| Compound | Functional | Result |
|---|---|---|
| tetragonal MgAs₄(100) with a trigonal MgO₂H₂(0001) overlayer | r2SCAN+rVV10 | work of separation 0.44 J/m²; shortest distance across 2.13 Å; interface dipole -2.94 eV |
| orthorhombic CaSO₄(100) with a chalcopyrite ZnSnSb₂(101) overlayer | r2SCAN+rVV10 | work of separation 0.31 J/m²; shortest distance across 2.17 Å; interface dipole 0.04 eV |
| Sn(100) on NiGe(111) (MnP structure) | r2SCAN+rVV10 | work of separation 1.33 J/m²; work of adhesion (at most twice the metal's surface energy) 1.19 J/m²; contact angle 0 degrees; spacing 1.93 Å |
| orthorhombic InOF(011) with a cubic CaO(100) overlayer | r2SCAN+rVV10 | work of separation 1.00 J/m²; shortest distance across 2.21 Å; interface dipole -1.24 eV |